Relaxed structures from a DFT study of an Al vacancy near the interface of pseudomorphic Al0.5Ga0.5N on GaN(0001)

They can include metastable forms and reference structures, such as a clean host or a free molecule. Learned potentials proposed many of the starting structures, and made any amorphous part.

A periodic cell (Al39Ga120N160, charge -2, net moment 1 μB), relaxed in r2SCAN:
319
Lattice="12.7344 0 0 0 11.0283 0 0 0 25.6158" pbc="T T T"
N 0 1.844 0.739
N 3.18 1.835 0.689
N 6.375 1.835 0.738
N 9.554 1.841 0.694
N 1.59 4.596 0.689
N 4.781 4.573 0.735
N 7.963 4.595 0.699
N 11.146 4.598 0.74
N 3.166 7.37 0.735
N 6.407 7.376 0.721
N 9.563 7.356 0.743
N 12.73 7.354 0.689
N 1.589 10.117 0.737
N 4.776 10.113 0.695
N 7.971 10.118 0.743
N 11.142 10.111 0.69
Ga 1.599 0.925 1.344
Ga 4.77 0.919 1.332
Ga 7.967 0.927 1.35
Ga 11.14 0.918 1.337
Ga 0.011 3.685 1.347
Ga 3.187 3.678 1.323
Ga 6.366 3.68 1.342
Ga 9.547 3.677 1.339
Ga 1.595 6.438 1.324
Ga 4.783 6.439 1.264
Ga 7.963 6.434 1.345
Ga 11.155 6.439 1.349
Ga 3.186 9.191 1.339
Ga 6.368 9.196 1.343
Ga 12.733 9.188 1.332
Ga 9.559 9.195 1.351
N 1.593 0.923 3.31
N 4.774 0.923 3.303
N 7.964 0.923 3.313
N 11.142 0.919 3.304
N 0.002 3.679 3.311
N 3.179 3.676 3.3
N 6.374 3.677 3.312
N 9.553 3.676 3.306
N 1.588 6.433 3.301
N 4.78 6.437 3.278
N 7.965 6.431 3.313
N 11.147 6.436 3.313
N 3.186 9.198 3.31
N 6.368 9.199 3.312
N 9.555 9.193 3.314
N 12.733 9.191 3.302
Ga 0.001 1.84 3.928
Ga 3.185 1.844 3.929
Ga 6.367 1.841 3.928
Ga 9.554 1.84 3.935
Ga 1.595 4.599 3.928
Ga 4.775 4.605 3.907
Ga 7.961 4.596 3.934
Ga 11.144 4.597 3.93
Ga 0.006 7.354 3.931
Ga 3.192 7.35 3.906
Ga 6.362 7.351 3.915
Ga 9.553 7.353 3.933
Ga 1.593 10.111 3.926
Ga 4.775 10.114 3.931
Ga 7.96 10.112 3.932
Ga 11.146 10.111 3.934
N -0.001 1.839 5.893
N 3.184 1.839 5.894
N 6.367 1.839 5.893
N 9.552 1.84 5.897
N 1.591 4.596 5.893
N 4.775 4.597 5.882
N 7.96 4.596 5.897
N 11.143 4.596 5.894
N 0 7.354 5.895
N 3.184 7.353 5.882
N 6.367 7.353 5.887
N 9.552 7.354 5.896
N 1.591 10.111 5.892
N 4.775 10.112 5.895
N 7.96 10.111 5.896
N 11.143 10.111 5.896
Ga 1.592 0.92 6.52
Ga 4.775 0.921 6.521
Ga 7.958 0.921 6.523
Ga 11.143 0.921 6.523
Ga 0.001 3.678 6.521
Ga 3.186 3.68 6.515
Ga 6.364 3.679 6.517
Ga 9.551 3.678 6.524
Ga 1.595 6.436 6.516
Ga 4.774 6.434 6.513
Ga 7.957 6.436 6.518
Ga 11.143 6.435 6.523
Ga 0.001 9.192 6.522
Ga 3.183 9.189 6.515
Ga 6.367 9.19 6.517
Ga 9.551 9.192 6.524
N 1.59 0.919 8.481
N 4.774 0.92 8.48
N 7.957 0.92 8.484
N 11.141 0.919 8.481
N 3.183 3.677 8.476
N 6.365 3.677 8.48
N 9.55 3.676 8.482
N 12.732 3.676 8.482
N 1.591 6.434 8.476
N 4.774 6.434 8.477
N 7.957 6.434 8.478
N 11.141 6.433 8.483
N 3.181 9.19 8.479
N 6.366 9.191 8.478
N 9.549 9.191 8.485
N 12.733 9.191 8.48
Ga 3.183 1.84 9.111
Ga 6.364 1.839 9.114
Ga 9.55 1.839 9.114
Ga 12.732 1.838 9.116
Ga 1.592 4.597 9.11
Ga 4.772 4.596 9.112
Ga 7.957 4.597 9.112
Ga 11.14 4.595 9.116
Ga 0.001 7.353 9.112
Ga 3.182 7.352 9.112
Ga 6.366 7.353 9.11
Ga 9.548 7.352 9.116
Ga 1.59 10.109 9.114
Ga 4.775 10.11 9.11
Ga 7.955 10.109 9.116
Ga 11.142 10.11 9.115
N 3.183 1.839 11.064
N 6.362 1.837 11.071
N 9.55 1.838 11.068
N 12.729 1.836 11.072
N 1.591 4.596 11.064
N 4.77 4.594 11.069
N 7.958 4.596 11.066
N 11.137 4.593 11.072
N -0.001 7.353 11.066
N 3.178 7.351 11.069
N 6.366 7.353 11.064
N 9.545 7.351 11.073
N 1.586 10.107 11.071
N 4.775 10.11 11.065
N 7.954 10.107 11.073
N 11.142 10.11 11.068
Ga 1.591 0.92 11.704
Ga 4.77 0.918 11.713
Ga 7.957 0.919 11.705
Ga 11.138 0.917 11.718
Ga 3.179 3.675 11.713
Ga 6.365 3.677 11.703
Ga 9.546 3.674 11.715
Ga 12.733 3.676 11.704
Ga 1.587 6.432 11.714
Ga 4.773 6.434 11.703
Ga 7.953 6.432 11.715
Ga 11.141 6.434 11.705
Ga 3.182 9.19 11.703
Ga 6.362 9.188 11.715
Ga 9.549 9.191 11.706
Ga 12.73 9.189 11.716
N 0.026 3.693 13.65
N 6.395 3.693 13.649
N 4.803 6.451 13.648
N 3.211 9.208 13.649
N 1.619 0.937 13.65
N 4.74 0.901 13.671
N 7.987 0.936 13.653
N 11.107 0.899 13.679
N 3.148 3.657 13.671
N 9.516 3.656 13.675
N 1.556 6.415 13.672
N 7.923 6.415 13.675
N 11.17 6.45 13.652
N 6.332 9.171 13.675
N 9.579 9.208 13.653
N 12.698 9.171 13.675
Al 3.18 1.837 14.266
Ga 6.364 1.838 14.281
Al 9.547 1.837 14.269
Ga 12.733 1.838 14.282
Al 1.588 4.594 14.264
Ga 4.772 4.596 14.281
Al 7.955 4.593 14.264
Ga 11.141 4.595 14.282
Ga 3.181 7.352 14.282
Al 6.36 7.35 14.269
Ga 9.548 7.352 14.281
Al 12.731 7.351 14.267
Ga 1.589 10.11 14.281
Al 4.771 10.11 14.265
Ga 7.957 10.109 14.282
Al 11.139 10.107 14.271
N 1.55 4.573 16.144
N 7.924 4.573 16.147
N 4.738 10.093 16.148
N 3.146 1.815 16.15
N 9.514 1.817 16.158
N 0.025 1.854 16.231
N 6.393 1.852 16.227
N 4.8 4.611 16.224
N 11.167 4.611 16.231
N 6.326 7.331 16.156
N 12.694 7.333 16.152
N 3.207 7.369 16.225
N 9.576 7.369 16.23
N 1.615 10.126 16.227
N 7.986 10.125 16.231
N 11.104 10.087 16.16
Al 1.595 0.92 16.811
Ga 4.761 0.916 16.821
Al 7.957 0.921 16.812
Ga 11.131 0.912 16.817
Al 0.003 3.679 16.809
Ga 3.168 3.671 16.818
Al 6.367 3.679 16.809
Ga 9.536 3.671 16.816
Ga 1.579 6.424 16.818
Al 4.767 6.431 16.821
Ga 7.944 6.423 16.809
Al 11.144 6.436 16.81
Al 3.185 9.193 16.81
Ga 6.349 9.187 16.81
Al 9.55 9.19 16.813
Ga 12.725 9.181 16.821
N 1.619 0.94 18.693
N 7.992 0.934 18.696
N 0.024 3.692 18.694
N 3.131 3.655 18.745
N 6.414 3.693 18.677
N 1.543 6.403 18.745
N 4.797 6.449 18.698
N 11.168 6.451 18.694
N 3.219 9.227 18.678
N 9.579 9.204 18.7
N 4.74 0.909 18.768
N 11.106 0.894 18.768
N 9.517 3.653 18.767
N 7.922 6.407 18.753
N 6.326 9.176 18.754
N 12.699 9.168 18.769
Ga 0.008 1.842 19.348
Al 9.541 1.83 19.344
Al 1.586 4.594 19.343
Al 7.942 4.586 19.343
Ga 11.147 4.598 19.347
Al 6.336 7.338 19.318
Al 4.758 10.109 19.346
Al 11.135 10.098 19.348
Al 3.172 1.847 19.355
Ga 6.37 1.856 19.36
Ga 4.777 4.599 19.408
Ga 9.547 7.347 19.353
Al 12.732 7.341 19.354
Ga 3.185 7.357 19.406
Ga 1.607 10.11 19.36
Ga 7.955 10.109 19.353
N 3.117 1.793 21.235
N 9.521 1.813 21.234
N 4.82 4.369 21.244
N 1.543 4.572 21.227
N 7.93 4.559 21.233
N 12.652 7.324 21.234
N 3.002 7.509 21.243
N 6.566 7.469 21.166
N 4.731 10.101 21.233
N 11.098 10.085 21.236
N 6.431 1.81 21.309
N 0.013 1.868 21.305
N 11.166 4.609 21.306
N 9.582 7.358 21.309
N 8.001 10.128 21.308
N 1.584 10.172 21.309
Al 1.58 0.936 21.879
Ga 4.756 0.931 21.862
Al 7.975 0.909 21.88
Ga 11.135 0.909 21.871
Al 0.008 3.69 21.873
Ga 3.2 3.694 21.858
Al 6.354 3.659 21.868
Ga 9.539 3.665 21.874
Ga 1.611 6.442 21.858
Ga 7.951 6.391 21.904
Al 11.141 6.43 21.878
Al 3.161 9.195 21.867
Ga 6.33 9.215 21.901
Al 9.55 9.18 21.875
Ga 12.732 9.171 21.861
N 1.619 0.948 23.779
N 4.741 0.905 23.834
N 8.006 0.937 23.779
N 11.109 0.898 23.836
N 0.033 3.7 23.773
N 3.142 3.655 23.833
N 6.42 3.684 23.774
N 9.52 3.654 23.839
N 1.549 6.412 23.832
N 11.177 6.452 23.777
N 3.213 9.235 23.772
N 6.338 9.188 23.85
N 9.588 9.208 23.774
N 12.698 9.169 23.832
N 7.938 6.409 23.852
N 4.836 6.471 23.994
Ga 4.784 4.636 24.328
Ga 3.222 7.344 24.328
Ga 0.005 1.847 24.394
Al 3.181 1.85 24.394
Ga 6.371 1.845 24.389
Al 9.551 1.837 24.405
Al 1.6 4.602 24.391
Al 7.95 4.589 24.409
Ga 11.149 4.599 24.395
Al 0.008 7.347 24.394
Al 6.358 7.35 24.41
Ga 9.559 7.351 24.4
Ga 1.598 10.113 24.388
Al 4.766 10.111 24.403
Ga 7.966 10.114 24.4
Al 11.143 10.105 24.399

A periodic cell (Al39Ga120N160, charge -2, net moment 1 μB), relaxed in r2SCAN:
319
Lattice="12.7344 0 0 0 11.0283 0 0 0 25.6158" pbc="T T T"
N -0.001 1.841 0.734
N 3.179 1.833 0.684
N 6.371 1.835 0.731
N 9.552 1.838 0.689
N 1.587 4.593 0.684
N 4.777 4.585 0.715
N 7.96 4.593 0.687
N 11.144 4.596 0.735
N 3.175 7.36 0.715
N 6.379 7.36 0.678
N 9.557 7.354 0.732
N 12.729 7.353 0.685
N 1.588 10.113 0.731
N 4.773 10.111 0.684
N 7.966 10.113 0.731
N 11.141 10.109 0.684
Ga 1.596 0.923 1.34
Ga 4.77 0.917 1.325
Ga 7.965 0.922 1.341
Ga 11.137 0.915 1.331
Ga 0.006 3.681 1.343
Ga 3.18 3.674 1.317
Ga 6.37 3.679 1.33
Ga 9.545 3.674 1.331
Ga 1.588 6.432 1.317
Ga 4.779 6.436 1.299
Ga 7.956 6.431 1.323
Ga 11.148 6.437 1.342
Ga 3.187 9.193 1.329
Ga 6.363 9.191 1.32
Ga 9.556 9.193 1.34
Ga 12.728 9.187 1.327
N 1.592 0.921 3.304
N 4.773 0.919 3.295
N 7.961 0.921 3.305
N 11.14 0.917 3.298
N 0.001 3.677 3.306
N 3.18 3.675 3.29
N 6.369 3.677 3.299
N 9.549 3.675 3.299
N 1.589 6.432 3.291
N 4.777 6.435 3.281
N 7.958 6.432 3.294
N 11.144 6.434 3.306
N 3.185 9.193 3.298
N 6.365 9.191 3.293
N 9.553 9.191 3.304
N 12.731 9.189 3.296
Ga -0.001 1.838 3.924
Ga 3.184 1.84 3.924
Ga 6.365 1.839 3.92
Ga 9.551 1.838 3.928
Ga 1.594 4.597 3.923
Ga 4.774 4.598 3.911
Ga 7.958 4.596 3.924
Ga 11.141 4.595 3.925
Ga 0.002 7.352 3.925
Ga 3.185 7.35 3.911
Ga 6.364 7.351 3.915
Ga 9.549 7.352 3.923
Ga 1.591 10.108 3.92
Ga 4.775 10.11 3.922
Ga 7.957 10.108 3.922
Ga 11.143 10.109 3.928
N 3.183 1.838 5.886
N 6.366 1.838 5.885
N 9.55 1.838 5.89
N 12.733 1.838 5.888
N 1.591 4.595 5.886
N 4.774 4.596 5.879
N 7.958 4.595 5.887
N 11.141 4.595 5.888
N 0 7.352 5.888
N 3.183 7.352 5.879
N 6.366 7.352 5.881
N 9.549 7.352 5.886
N 1.591 10.109 5.885
N 4.774 10.109 5.885
N 7.958 10.109 5.886
N 11.142 10.109 5.89
Ga 1.591 0.918 6.517
Ga 4.774 0.919 6.516
Ga 7.957 0.918 6.517
Ga 11.142 0.919 6.52
Ga -0.001 3.676 6.518
Ga 3.184 3.677 6.514
Ga 6.364 3.676 6.514
Ga 9.549 3.676 6.518
Ga 1.593 6.434 6.515
Ga 4.774 6.433 6.513
Ga 7.957 6.434 6.515
Ga 11.141 6.433 6.518
Ga 0 9.19 6.518
Ga 3.182 9.188 6.514
Ga 6.366 9.189 6.514
Ga 9.549 9.19 6.518
N 1.59 0.918 8.477
N 4.774 0.918 8.473
N 7.957 0.918 8.477
N 11.141 0.918 8.476
N 3.182 3.676 8.472
N 6.365 3.676 8.475
N 9.549 3.676 8.475
N 12.733 3.675 8.477
N 1.591 6.433 8.473
N 4.773 6.433 8.473
N 7.957 6.433 8.473
N 11.14 6.433 8.477
N 3.182 9.189 8.474
N 6.365 9.19 8.472
N 9.549 9.19 8.478
N 12.733 9.19 8.475
Ga 3.183 1.839 9.11
Ga 6.364 1.837 9.112
Ga 9.55 1.838 9.112
Ga 12.732 1.837 9.114
Ga 1.592 4.596 9.11
Ga 4.772 4.594 9.111
Ga 7.957 4.595 9.11
Ga 11.14 4.594 9.114
Ga 0 7.352 9.111
Ga 3.181 7.351 9.112
Ga 6.366 7.352 9.109
Ga 9.547 7.351 9.114
Ga 1.59 10.108 9.113
Ga 4.775 10.109 9.109
Ga 7.955 10.108 9.113
Ga 11.142 10.109 9.112
N 3.184 1.839 11.062
N 6.363 1.836 11.067
N 9.551 1.838 11.064
N 12.73 1.835 11.069
N 1.592 4.596 11.062
N 4.771 4.593 11.066
N 7.959 4.596 11.062
N 11.138 4.593 11.069
N 3.179 7.35 11.066
N 9.546 7.35 11.069
N 0 7.353 11.063
N 6.367 7.353 11.061
N 1.587 10.107 11.068
N 4.775 10.11 11.061
N 7.954 10.107 11.069
N 11.143 10.109 11.064
Ga 1.592 0.919 11.705
Ga 4.771 0.917 11.714
Ga 7.957 0.919 11.705
Ga 11.138 0.917 11.716
Ga 0 3.676 11.704
Ga 3.18 3.674 11.715
Ga 6.365 3.676 11.704
Ga 9.546 3.674 11.715
Ga 1.589 6.431 11.715
Ga 4.774 6.433 11.704
Ga 7.954 6.431 11.715
Ga 11.142 6.433 11.705
Ga 3.183 9.19 11.704
Ga 6.362 9.188 11.715
Ga 9.55 9.19 11.705
Ga 12.73 9.188 11.716
N 0.029 3.693 13.649
N 6.396 3.694 13.648
N 4.805 6.451 13.646
N 3.213 9.207 13.649
N 1.622 0.937 13.65
N 4.742 0.901 13.671
N 7.988 0.937 13.65
N 11.109 0.899 13.676
N 3.151 3.657 13.672
N 9.518 3.656 13.673
N 1.559 6.415 13.672
N 7.925 6.415 13.672
N 11.172 6.451 13.65
N 6.333 9.171 13.673
N 9.581 9.208 13.65
N 12.701 9.171 13.674
Ga 0 1.838 14.283
Al 3.183 1.838 14.27
Ga 6.365 1.839 14.284
Al 9.548 1.837 14.269
Al 1.591 4.595 14.268
Ga 4.774 4.598 14.287
Al 7.955 4.594 14.267
Ga 11.142 4.595 14.282
Al -0.001 7.351 14.27
Ga 3.185 7.351 14.287
Al 6.362 7.35 14.271
Ga 9.549 7.352 14.283
Ga 1.593 10.108 14.284
Al 4.773 10.109 14.268
Ga 7.957 10.109 14.284
Al 11.14 10.107 14.271
N 1.555 4.574 16.149
N 7.924 4.573 16.148
N 4.739 10.092 16.15
N 3.149 1.818 16.153
N 9.516 1.817 16.156
N 0.027 1.854 16.23
N 6.394 1.854 16.229
N 4.803 4.614 16.228
N 11.169 4.611 16.229
N 6.329 7.331 16.154
N 12.699 7.332 16.154
N 3.213 7.368 16.229
N 9.578 7.369 16.228
N 1.619 10.125 16.229
N 7.988 10.125 16.229
N 11.107 10.087 16.158
Al 1.598 0.921 16.811
Ga 4.764 0.914 16.823
Al 7.959 0.92 16.814
Ga 11.132 0.912 16.817
Al 0.005 3.68 16.809
Ga 3.175 3.674 16.826
Al 6.367 3.681 16.817
Ga 9.536 3.672 16.817
Ga 1.586 6.427 16.826
Al 4.777 6.435 16.836
Ga 7.943 6.426 16.82
Al 11.145 6.437 16.811
Al 3.189 9.19 16.818
Ga 6.352 9.183 16.822
Al 9.55 9.19 16.815
Ga 12.727 9.181 16.821
N 1.622 0.939 18.693
N 7.995 0.937 18.695
N 0.027 3.692 18.694
N 6.41 3.697 18.687
N 4.809 6.454 18.709
N 11.173 6.451 18.692
N 3.221 9.22 18.689
N 9.582 9.205 18.699
N 4.742 0.909 18.769
N 11.109 0.895 18.767
N 3.138 3.658 18.757
N 9.52 3.654 18.765
N 1.552 6.405 18.757
N 7.928 6.404 18.753
N 6.327 9.182 18.755
N 12.702 9.168 18.769
Ga 0.009 1.841 19.344
Al 9.542 1.832 19.343
Al 1.588 4.594 19.343
Al 7.946 4.592 19.345
Ga 11.149 4.601 19.343
Al 4.766 10.107 19.348
Al 11.135 10.098 19.346
Al 3.175 1.845 19.353
Ga 6.374 1.857 19.357
Ga 4.783 4.619 19.428
Al 0 7.34 19.352
Ga 3.209 7.349 19.429
Al 6.352 7.346 19.401
Ga 9.545 7.347 19.36
Ga 1.611 10.107 19.357
Ga 7.955 10.107 19.36
N 3.118 1.785 21.235
N 9.527 1.824 21.233
N 1.54 4.566 21.23
N 7.933 4.565 21.233
N 12.661 7.322 21.233
N 6.519 7.444 21.199
N 4.736 10.103 21.235
N 11.107 10.088 21.234
N 6.432 1.818 21.309
N 0.016 1.865 21.303
N 4.808 4.373 21.276
N 11.171 4.609 21.303
N 9.612 7.361 21.309
N 3.009 7.494 21.277
N 1.589 10.165 21.309
N 8.02 10.153 21.309
Ga 3.188 3.676 21.849
Ga 1.597 6.437 21.849
Al 1.579 0.929 21.871
Ga 4.765 0.924 21.852
Al 7.982 0.915 21.87
Ga 11.133 0.909 21.863
Al 0.004 3.685 21.866
Al 6.362 3.665 21.86
Ga 9.538 3.676 21.864
Ga 7.923 6.437 21.858
Al 11.143 6.432 21.87
Al 3.171 9.196 21.859
Ga 6.355 9.167 21.855
Al 9.551 9.18 21.86
Ga 12.732 9.169 21.854
N 1.615 0.944 23.775
N 4.74 0.906 23.83
N 8.007 0.942 23.775
N 11.108 0.897 23.832
N 3.132 3.645 23.832
N 0.03 3.696 23.77
N 6.42 3.683 23.772
N 9.521 3.654 23.834
N 1.538 6.406 23.833
N 7.943 6.407 23.839
N 11.178 6.447 23.774
N 3.212 9.236 23.772
N 6.339 9.193 23.838
N 9.59 9.208 23.768
N 12.697 9.167 23.83
N 4.809 6.455 24.013
Ga 4.777 4.565 24.326
Ga 3.157 7.372 24.327
Ga 0.001 1.844 24.388
Al 3.177 1.836 24.388
Ga 6.375 1.837 24.379
Al 9.552 1.838 24.398
Al 1.589 4.595 24.388
Al 7.957 4.594 24.392
Ga 11.146 4.597 24.387
Al 12.729 7.347 24.39
Al 6.403 7.375 24.362
Ga 9.559 7.351 24.381
Ga 1.59 10.116 24.381
Al 4.774 10.113 24.386
Ga 7.968 10.116 24.38
Al 11.141 10.104 24.39

A periodic cell (Al39Ga120N160, charge +3), relaxed in r2SCAN:
319
Lattice="12.7344 0 0 0 11.0283 0 0 0 25.6158" pbc="T T T"
N 4.793 4.635 0.627
N 6.38 7.364 0.639
N 9.56 1.848 0.679
N 0.012 1.853 0.72
N 3.196 1.861 0.673
N 6.379 1.853 0.73
N 1.603 4.607 0.671
N 7.975 4.605 0.688
N 11.157 4.608 0.726
N 0.011 7.364 0.672
N 3.198 7.369 0.692
N 9.57 7.369 0.736
N 1.605 10.129 0.717
N 4.784 10.127 0.686
N 7.976 10.126 0.733
N 11.154 10.121 0.677
Ga 3.194 3.697 1.334
Ga 6.385 3.698 1.349
Ga 4.803 6.455 1.334
Ga 1.603 0.943 1.366
Ga 4.779 0.934 1.364
Ga 7.983 0.937 1.378
Ga 11.149 0.925 1.353
Ga 0.013 3.686 1.368
Ga 9.566 3.676 1.363
Ga 1.581 6.433 1.361
Ga 7.975 6.441 1.357
Ga 11.162 6.446 1.375
Ga 0.002 9.203 1.353
Ga 3.201 9.231 1.374
Ga 6.374 9.209 1.353
Ga 9.575 9.211 1.375
N 1.603 0.933 3.302
N 4.78 0.93 3.299
N 7.966 0.933 3.311
N 11.149 0.929 3.298
N 0.012 3.688 3.304
N 3.198 3.693 3.275
N 6.369 3.694 3.285
N 9.557 3.685 3.302
N 1.6 6.444 3.292
N 4.784 6.446 3.269
N 7.962 6.445 3.293
N 11.154 6.444 3.31
N 0.007 9.2 3.296
N 3.192 9.2 3.301
N 6.372 9.197 3.292
N 9.56 9.203 3.311
Ga 0.006 1.848 3.949
Ga 3.192 1.854 3.947
Ga 6.372 1.853 3.946
Ga 1.603 4.604 3.946
Ga 4.782 4.61 3.942
Ga 7.965 4.606 3.946
Ga 3.193 7.361 3.943
Ga 6.373 7.363 3.946
Ga 9.558 7.363 3.95
Ga 1.596 10.121 3.948
Ga 9.56 1.848 3.956
Ga 11.15 4.604 3.952
Ga 0.008 7.366 3.953
Ga 4.785 10.121 3.952
Ga 7.965 10.119 3.95
Ga 11.152 10.121 3.953
N 0.003 1.845 5.894
N 3.187 1.849 5.891
N 6.369 1.849 5.891
N 9.553 1.844 5.899
N 1.598 4.602 5.89
N 4.778 4.605 5.886
N 7.96 4.602 5.891
N 11.145 4.601 5.896
N 0.005 7.359 5.896
N 3.189 7.358 5.887
N 6.367 7.358 5.889
N 9.552 7.358 5.894
N 1.596 10.117 5.893
N 4.779 10.117 5.894
N 7.959 10.116 5.895
N 11.146 10.116 5.897
Ga 1.595 0.927 6.535
Ga 4.778 0.928 6.535
Ga 7.959 0.926 6.537
Ga 11.145 0.925 6.538
Ga 0.003 3.682 6.536
Ga 3.188 3.685 6.536
Ga 6.368 3.684 6.537
Ga 9.552 3.683 6.537
Ga 1.596 6.439 6.535
Ga 4.777 6.439 6.538
Ga 7.96 6.439 6.535
Ga 11.144 6.439 6.536
Ga 0.003 9.198 6.537
Ga 3.186 9.196 6.535
Ga 6.369 9.196 6.536
Ga 9.552 9.196 6.536
N 1.591 0.922 8.488
N 4.774 0.923 8.486
N 7.954 0.922 8.49
N 11.14 0.922 8.487
N 3.183 3.68 8.487
N 6.363 3.679 8.49
N 9.546 3.679 8.487
N 12.733 3.679 8.488
N 1.591 6.435 8.486
N 4.773 6.434 8.49
N 7.955 6.435 8.487
N 11.139 6.436 8.488
N 3.182 9.191 8.487
N 6.364 9.191 8.486
N 9.547 9.193 8.488
N 12.732 9.193 8.486
Ga 3.183 1.841 9.121
Ga 6.363 1.84 9.126
Ga 9.548 1.841 9.12
Ga 12.73 1.839 9.12
Ga 1.591 4.598 9.121
Ga 4.772 4.597 9.127
Ga 7.956 4.598 9.123
Ga 11.138 4.597 9.121
Ga 3.18 7.354 9.124
Ga 6.365 7.354 9.123
Ga 9.546 7.354 9.122
Ga 12.732 7.355 9.118
Ga 1.588 10.111 9.12
Ga 4.774 10.112 9.118
Ga 7.955 10.11 9.122
Ga 11.14 10.112 9.12
N 3.18 1.839 11.081
N 6.358 1.837 11.089
N 9.545 1.837 11.077
N 12.724 1.834 11.079
N 1.589 4.593 11.079
N 4.767 4.592 11.091
N 7.952 4.594 11.083
N 11.131 4.592 11.08
N 3.176 7.349 11.085
N 9.539 7.349 11.081
N 6.36 7.35 11.082
N 12.728 7.351 11.073
N 1.583 10.106 11.079
N 4.771 10.109 11.075
N 7.949 10.105 11.082
N 11.136 10.108 11.076
Ga 1.584 0.917 11.698
Ga 4.767 0.913 11.712
Ga 7.955 0.915 11.703
Ga 11.133 0.914 11.711
Ga 3.175 3.673 11.716
Ga 6.361 3.675 11.71
Ga 9.542 3.671 11.712
Ga 12.726 3.673 11.697
Ga 1.58 6.431 11.707
Ga 4.769 6.432 11.708
Ga 7.95 6.431 11.713
Ga 11.135 6.432 11.7
Ga 3.178 9.192 11.7
Ga 6.358 9.188 11.712
Ga 9.544 9.188 11.704
Ga 12.724 9.187 11.709
N 1.611 0.931 13.657
N 4.736 0.89 13.689
N 7.98 0.927 13.666
N 11.1 0.895 13.684
N 0.017 3.688 13.656
N 3.145 3.653 13.704
N 6.386 3.689 13.686
N 9.507 3.651 13.687
N 1.546 6.412 13.68
N 4.795 6.443 13.681
N 7.917 6.41 13.688
N 11.159 6.446 13.661
N 3.205 9.207 13.66
N 6.326 9.165 13.686
N 9.569 9.202 13.666
N 12.691 9.168 13.681
Al 3.172 1.82 14.245
Al 1.57 4.594 14.241
Al 12.718 7.35 14.25
Ga 6.36 1.821 14.261
Al 9.541 1.829 14.255
Ga 12.722 1.831 14.259
Ga 4.765 4.591 14.269
Al 7.956 4.595 14.255
Ga 11.131 4.591 14.259
Ga 9.539 7.347 14.268
Ga 3.162 7.354 14.254
Al 6.362 7.35 14.253
Ga 1.578 10.103 14.26
Al 4.768 10.098 14.258
Ga 7.947 10.098 14.271
Al 11.131 10.103 14.254
N 1.531 4.572 16.147
N 0.015 1.846 16.23
N 3.138 1.793 16.155
N 6.389 1.834 16.24
N 9.504 1.807 16.162
N 7.923 4.576 16.168
N 11.156 4.605 16.23
N 6.325 7.33 16.162
N 12.681 7.327 16.151
N 3.186 7.372 16.221
N 9.558 7.358 16.244
N 1.604 10.118 16.228
N 4.739 10.075 16.169
N 7.969 10.108 16.25
N 11.093 10.08 16.158
N 4.789 4.604 16.312
Ga 3.11 3.634 16.721
Al 6.397 3.646 16.745
Al 4.753 6.482 16.749
Al 1.571 0.902 16.781
Ga 4.758 0.893 16.785
Al 7.958 0.899 16.787
Ga 11.124 0.902 16.784
Ga 9.541 3.658 16.782
Al 12.713 3.667 16.775
Ga 1.56 6.431 16.781
Ga 7.934 6.428 16.802
Al 11.13 6.428 16.779
Al 3.167 9.191 16.787
Ga 6.348 9.169 16.814
Al 9.544 9.182 16.788
Ga 12.711 9.177 16.785
N 1.613 0.934 18.685
N 7.98 0.914 18.698
N 0.016 3.686 18.679
N 6.4 3.675 18.699
N 1.531 6.402 18.737
N 11.152 6.445 18.683
N 4.768 6.462 18.683
N 3.206 9.212 18.678
N 9.571 9.199 18.693
N 4.736 0.884 18.767
N 11.1 0.89 18.756
N 3.119 3.638 18.756
N 9.504 3.642 18.756
Ga 4.747 4.593 18.832
N 7.887 6.407 18.802
N 6.314 9.115 18.82
N 12.688 9.165 18.755
Al 3.166 1.808 19.293
Ga 6.365 1.804 19.299
Al 9.541 1.817 19.309
Ga 12.725 1.834 19.306
Al 1.551 4.603 19.287
Al 7.962 4.586 19.306
Ga 11.136 4.596 19.294
Al 12.71 7.345 19.312
Ga 9.546 7.352 19.307
Ga 1.585 10.1 19.312
Al 4.75 10.082 19.326
Ga 7.953 10.08 19.321
Al 11.13 10.098 19.315
Al 6.302 7.289 19.362
Ga 3.136 7.364 19.375
N 3.149 1.807 21.205
N 9.509 1.798 21.214
N 1.512 4.591 21.195
N 7.968 4.568 21.212
N 12.656 7.33 21.208
N 3.059 7.461 21.247
N 4.731 10.086 21.231
N 11.095 10.085 21.215
N 6.405 1.823 21.279
N 0.02 1.871 21.284
N 11.162 4.622 21.271
N 9.572 7.369 21.282
N 7.967 10.076 21.297
N 1.596 10.153 21.283
N 6.249 7.214 21.396
Al 1.55 0.897 21.849
Ga 1.587 6.48 21.82
Al 3.153 9.181 21.829
Ga 12.719 9.178 21.839
Ga 4.763 0.897 21.873
Al 7.993 0.858 21.856
Ga 11.138 0.897 21.855
Ga 2.837 3.51 21.928
Ga 9.614 3.635 21.858
Al 12.685 3.684 21.85
Ga 8.064 6.381 21.911
Al 11.148 6.439 21.852
Ga 6.322 9.213 21.914
Al 9.56 9.185 21.865
Al 6.717 3.489 21.962
N 5.394 6.299 22.07
N 5.268 6.39 23.339
N 1.64 0.975 23.741
N 8.012 0.952 23.745
N 0.052 3.714 23.742
N 11.191 6.453 23.746
N 3.23 9.246 23.745
N 4.75 0.911 23.819
N 11.122 0.91 23.812
N 3.169 3.688 23.776
N 6.449 3.681 23.75
N 9.537 3.657 23.811
N 1.544 6.422 23.801
N 8.009 6.413 23.834
N 6.358 9.223 23.843
N 9.604 9.221 23.758
N 12.711 9.182 23.809
Ga 4.822 4.567 24.315
Al 3.196 1.825 24.418
Ga 6.392 1.801 24.428
Al 9.57 1.841 24.409
Ga 0.004 1.861 24.398
Al 1.573 4.625 24.417
Al 8.015 4.606 24.44
Ga 11.163 4.609 24.407
Al 6.534 7.448 24.4
Ga 9.62 7.381 24.422
Al 12.702 7.37 24.4
Ga 2.932 7.527 24.445
Al 4.782 10.124 24.425
Ga 8.01 10.143 24.418
Al 11.154 10.124 24.403
Ga 1.571 10.164 24.395
